DFT results

[HSE03] S1 Sb4 Se5, 2D sheet (remark: doubtful: it includes the strain energy of another functional's geometry): ΔE_mix vs. isostructural 2D Sb2S3 and 2D Sb2Se3 = -3.117 meV atom⁻¹
[PBE] Sb2SeS2, sheet: ΔE_mix vs. isostructural 2D Sb2S3 and 2D Sb2Se3 = 2.064 meV atom⁻¹